First-principles data

DFT-HSE06 predicts that Al substituting for Hf adjacent to Ta substituting for Hf (Al_Hf–Ta_Hf) in HZO (Pc, monoclinic) (polar orthorhombic phase, Hf and Zr in alternate (001) planes, charge +1, spin 1/2, about C1 symmetry, nucleus: O with 1 Al at 1.95 Å, 1 Zr at 2.37 Å and 1 Hf at 2.47 Å, with the most spin) has an isotropic ¹⁷O HFCC of -48.7 MHz, an anisotropic ¹⁷O hyperfine coupling constant b (A∥ = a + 2b) of -120 MHz, a ¹⁷O NQCC of -12.9 MHz, a nuclear quadrupole coupling asymmetry η of 0.30, a spin density integrated over the atom's Voronoi cell of 0.794 electrons and a l = 0 projected spin population in the atom's PAW sphere of 0.012 electrons. DD-PBE0 on HSE06 geometries predicts that N substituting for O adjacent to Ti substituting for Zr (N_O–Ti_Zr) in m-zirconium oxide (charge 0, spin 1/2, on the O site with 3 Zr at a mean 2.09 Å, about C1 symmetry, nucleus: O with 1 Ti at 1.86 Å and 2 Zr at 2.15 to 2.22 Å, 2.66 Å from the atom with the most spin) (remark: this charge is never the stable one) has an isotropic ¹⁷O HFCC of -12.4 MHz, an anisotropic ¹⁷O hyperfine coupling constant b (A∥ = a + 2b) of -9.62 MHz, a ¹⁷O NQCC of -1.37 MHz and a spin density integrated over the atom's Voronoi cell of 0.059 electrons. DFT-HSE06 predicts that La substituting for Hf adjacent to S substituting for O (La_Hf–S_O) in monoclinic hafnium dioxide (charge 0, spin 1/2, on the O site with 3 Hf at a mean 2.08 Å, about C1 symmetry, nucleus: O with 3 Hf at 2.10 to 2.15 Å, 2.55 Å from the atom with the most spin) (remark: this charge is never the stable one) has an isotropic ¹⁷O HFCC of -10.7 MHz, an anisotropic ¹⁷O hyperfine coupling constant b (A∥ = a + 2b) of -6.63 MHz, a spin density integrated over the atom's Voronoi cell of 0.040 electrons, a l = 0 projected spin population in the atom's PAW sphere of 0.002 electrons and a N_p↑ − N_p↓ in the atom's PAW sphere of 0.032 electrons. PBEsol on HSE06 geometries gives Cl substituting for O adjacent to F substituting for O (Cl_O–F_O) in sapphire (aluminium oxide) (charge -1, spin 1/2, about C1 symmetry, nucleus: O with 4 Al at 1.83 to 2.14 Å, 3.34 Å from the atom with the most spin) (remark: this charge is never the stable one) an isotropic ¹⁷O HFCC of -38.3 MHz, an anisotropic ¹⁷O hyperfine coupling constant b (A∥ = a + 2b) of -3.74 MHz, a ¹⁷O NQCC of 2.79 MHz and a spin density integrated over the atom's Voronoi cell of 0.033 electrons.